First-principles data

Task: estimate the HSE06 result for NiAuIn in Imma.
Answer: bulk modulus B_0 106 GPa

Q: What does PBEsol give for LaRuRhAs2 in I-4m2 (fixed CaRuRhAs2 cell)?
A: The average nearest-neighbor distance is 2.580 angstrom and the average La-site bond length (16 nearest neighbors) is 3.258 angstrom.

Task: estimate the PBEsol result for PdP2 in C2/c.
Answer: volume 16.4 Å³/atom

Q: What does r2SCAN give for CsYS2 in R-3m?
A: The formation energy per atom is -2.16 eV atom⁻¹.

Q: What does r2SCAN give for D019 Fe3Sn in P6_3/mmc (applied [11-20]–[0001] shear of +5.4%) (remark: doubtful: two programs disagree under PBEsol)?
A: The shortest Fe nearest-neighbour distance is 2.467 angstrom.

Q: What does PBEsol give for PoAl2S4 in I4/m?
A: The ε_s is 12.4.

Q: What does PBEsol give for Na4SrP2 in R-3m (remark: doubtful)?
A: The direction-averaged optical dielectric constant is 8.202 and the n_avg (long-wavelength limit, mean over directions) is 2.864.

Q: What does r2SCAN give for FrRb2Ag3As2 in R-3m?
A: The formation energy per atom is -0.44 eV atom⁻¹.

Q: What does HISS+SOC give for CaCd2ZnO4 in Imma?
A: The calculated E_g^dir is 2.872 eV.

Task: estimate the HSE06 result for LaInAl in P6_3/mmc (remark: doubtful: it relaxed to a cell whose proportions differ from the given one's by over 8%).
Answer: lowest Γ-point phonon frequency excluding acoustic modes (imaginary reported as negative) 54.33 cm⁻¹

Task: estimate the PET-OMat-S (machine-learned potential) result for TiRh4Zn2Al in P4/mmm.
Answer: lowest Γ-point phonon frequency excluding acoustic modes (imaginary reported as negative) 114.9 cm⁻¹

Task: estimate the r2SCAN result for Sc2GaP in Cmcm (+1% isotropic strain within the (001) plane) (remark: without LO-TO splitting).
Answer: top zone-centre optical mode 355 cm⁻¹